We ran HSE06 on monoclinic Be8NSb15Si8 in C2 and found that its volumetric mass density is 4.83 g/cm^3 and its signed distance to the hull of all other phases (positive above) is 142 meV per atom.
We ran r2SCAN+rVV10 on TlBF4 in Pnma and found that its volumetric mass density is 5.47 g/cm^3, its signed distance to the hull of all other phases (positive above) is -154 meV per atom and its atomization energy per atom is 4.88 eV atom⁻¹.
When rock-salt cadmium monoxide is calculated with r2SCAN, the volumetric mass density is 8.18 g/cm^3, the signed distance to the hull of all other phases (positive above) is -339 meV per atom and the atomization energy per atom is 3.21 eV atom⁻¹. In the lab, CdO (Fm-3m) shows a density of 8.15 g/cm³ (293 K, crystalline) and a cohesive energy of 3.1916 eV per atom (cubic, 0 K).
When Ru2TiGe in Fm-3m is calculated with r2SCAN, the volumetric mass density is 9.73 g/cm^3, the signed distance to the hull of all other phases (positive above) is -208 meV per atom and the atomization energy per atom is 6.05 eV atom⁻¹.
We ran PBEsol on monoclinic Sc5SiTe5 in C2/m and found that its volumetric mass density is 5.32 g/cm^3, its signed distance to the hull of all other phases (positive above) is 49 meV per atom and its electronic density of states at the Fermi level N(E_F) is 0.26 per eV per atom.
We ran r2SCAN on tetragonal CuNdSb2 in P4/nmm and found that its volumetric mass density is 7.78 g/cm^3, its signed distance to the hull of all other phases (positive above) is -8 meV per atom and its electronic density of states at the Fermi level N(E_F) is 0.32 per eV per atom.
We ran r2SCAN on tetragonal CoNiSi4 in P4/mmm and found that its volumetric mass density is 5.03 g/cm^3, its atomization energy per atom is 5.10 eV atom⁻¹ and its electronic density of states at the Fermi level N(E_F) is 0.168 per eV per atom.
When orthorhombic Ni4Pb3Sn in Pmmn is calculated with r2SCAN, the volumetric mass density is 11.09 g/cm^3, the signed distance to the hull of all other phases (positive above) is 74 meV per atom, the atomization energy per atom is 3.78 eV atom⁻¹ and the electronic density of states at the Fermi level N(E_F) is 0.50 per eV per atom.
We ran r2SCAN+rVV10 on tetragonal GeIn2N4Zn in I-42m and found that its volumetric mass density is 6.62 g/cm^3, its signed distance to the hull of all other phases (positive above) is 45 meV per atom and its atomization energy per atom is 4.01 eV atom⁻¹.
We ran r2SCAN+rVV10 on Sr2BeO3 in Cmce and found that its volumetric mass density is 4.91 g/cm^3, its signed distance to the hull of all other phases (positive above) is 7 meV per atom and its atomization energy per atom is 5.75 eV atom⁻¹.
When triclinic Cu8MoO32V7 in P1 is calculated with r2SCAN+U+rVV10, the volumetric mass density is 4.74 g/cm^3 and the signed distance to the hull of all other phases (positive above) is 125 meV per atom.
We ran r2SCAN on tetragonal BiPbTl2 in P4mm and found that its volumetric mass density is 10.75 g/cm^3, its signed distance to the hull of all other phases (positive above) is 34 meV per atom, its atomization energy per atom is 2.32 eV atom⁻¹ and its electronic density of states at the Fermi level N(E_F) is 0.36 per eV per atom.
We ran r2SCAN on triclinic Mg4NbO16Ti5 in P1 and found that its volumetric mass density is 3.94 g/cm^3, its signed distance to the hull of all other phases (positive above) is 62 meV per atom and its atomization energy per atom is 6.30 eV atom⁻¹.
When tetragonal Ag2CdSc2Zr in P4/mmm is calculated with r2SCAN, the volumetric mass density is 6.82 g/cm^3, the signed distance to the hull of all other phases (positive above) is 63 meV per atom, the atomization energy per atom is 3.62 eV atom⁻¹ and the electronic density of states at the Fermi level N(E_F) is 0.66 per eV per atom.
When tetragonal Be7GeMg8Te16 in I-4 is calculated with HSEsol, the volumetric mass density is 4.42 g/cm^3 and the signed distance to the hull of all other phases (positive above) is 73 meV per atom.
We ran r2SCAN+rVV10 on orthorhombic lead bromoiodide in Pnma and found that its volumetric mass density is 6.81 g/cm^3, its signed distance to the hull of all other phases (positive above) is -2 meV per atom and its atomization energy per atom is 2.91 eV atom⁻¹.